Simulation summary

[r²SCAN] Ca2PuO6 [Pnnm]: NN Pu–O separation = 1.93 Å, NN Ca–O separation = 2.30 Å
[r²SCAN] Sr2RuN3 [C2/c]: g(E_F) = 0.50 per eV per atom
[r²SCAN] orthorhombic Yb3Ga8 [No. 71]: Drude plasma energy ħΩ_p = 3.60 eV, square root of the mean-square Fermi velocity = 4.24 ×10⁵ m/s, ρλ = 17.4 ×10⁻¹⁶ Ω m², smallest principal plasma frequency = 2.26 eV, maximum plasma frequency = 4.22 eV, figure of merit ρλ along the optimal transport axis = 11.7 ×10⁻¹⁶ Ω m²
[r2SCAN+rVV10 shifted to the HSE06 gap] monoclinic CuOsBr6 [No. 12]: refractive index n (λ → ∞) = 2.50, high-frequency dielectric constant = 6.26, index of refraction n for 589 nm light = 2.94, birefringence in the long-wavelength limit = 0.163, birefringence (λ = 589 nm) = 1.782, threshold energy for direct absorption of 1 per micrometer = 1.67 eV
[r²SCAN] Mg4Co [Ibam]: μ_Co = 1.55 μB
[r²SCAN] Li5Cu4P6 [Immm]: optical dielectric constant (real part, 633 nm) = 4.3, absorptive part ε_2 of the complex permittivity for 633 nm light = 3.8
[r²SCAN] Ti3PN [Cmcm]: average Bader volume of Ti = 10.3 Å³, average Bader volume of P = 20.5 Å³, average Bader volume of N = 11.5 Å³
[r²SCAN] tetragonal TaV2Mn3 [No. 123]: enthalpy of formation = -0.2 eV atom⁻¹
[r²SCAN] tetragonal Fe2Pd3Ag [No. 123]: volume dependence of the magnetic moment, ∂ln m/∂ln V = 0.32, modulus of hydrostatic compression = 158 GPa
[r²SCAN] antiperovskite Mn3NiN [No. 221]: calculated E_gap = 0.0 eV
[r2SCAN shifted to the HSE06 gap] monoclinic CaAcAl3O7 [No. 4]: threshold energy for direct absorption of 1 per micrometer = 5.95 eV, calculated energy difference ΔE (absorption onset minus band gap) = 0.25 eV, threshold energy for direct absorption of 10 per micrometer = 7.04 eV, direct-transition absorption coefficient α(589 nm) = 0.00 per μm, η_max of an ideal 0.5 μm thick solar cell (direct transitions only) = 0.0 %
[r²SCAN] cubic AgRh2S4 [No. 227]: ε_2^inter(0.5 eV) = 15, ε_2^inter(0.75 eV) = 7.6, ε_2^inter(1 eV) = 4.3, ε_2^inter(1.25 eV) = 3.9, ε_2^inter(1.5 eV) = 9.9, ε_2^inter(2 eV) = 9.6